DFT results

Calculations on Au on the Be site (Au_Be) in zinc-blende beryllium selenide in F-43m (site fraction 1/27) with DD-PBE0 (remark: doubtful) yield a net spin magnetisation per cell of 1 μB.

Calculations on monoclinic potassium ruthenium lead oxide KRuPb2O6(0 1 0) in P21/c (9.4 Å thick layer) with HSEsol (remark: doubtful) yield a spin polarization near the Fermi level of 75.63 %.